Calculated properties

rev-vdW-DF2 run on breakdown of Hf(NH2)(HF)F2 already adsorbed on Hf/N-terminated HfN(100) into Hf(NH2)F2* and HF* (remark: freeing the products takes more than this barrier; a reactant or product has no intact minimum) finished: Hf-F distance in the transition state (breaking bond) = 2.60 Å, magnitude of the transition state's imaginary frequency (rigid slab) = 47 cm-1, net Bader charge on the adsorbate in the transition state = -0.49 e, zero-point correction to the forward barrier = 0.00 eV